DFT results

crystal & system & theory & remark & bond length Si-H (q = 0) [Å] & harmonic Si–H stretching wavenumber in charge state 0 [cm-1] & anharmonically corrected Si-H stretching frequency, q = 0 [cm-1] & harmonic Si-D stretch wavenumber at charge state 0 [cm-1] & anharmonic stretch wavenumber of the Si-D bond, charge 0 [cm-1] \\
\hline
O vacancy with added 2 H near the interface of SiO2 on Si(001) (model 3) & 1.8 Å into the amorphous SiO2 from interface 1 & r2SCAN meta-GGA & one site in one model; its depth differs with its charge; this method missed its lab check & 1.489 & 2183 & 2117 & 1571 & 1536 \\
N on Si's site with added H near the interface of pseudomorphic Si0.75Ge0.25 on Si(001) & 7.9 Å into the Si0.75Ge0.25 from interface 1 & r2SCAN meta-GGA & one site in one model; the passivant doesn't stay bonded at the defect; this method missed its lab check & 1.474 & 2239 & 2138 & 1611 & 1560 \\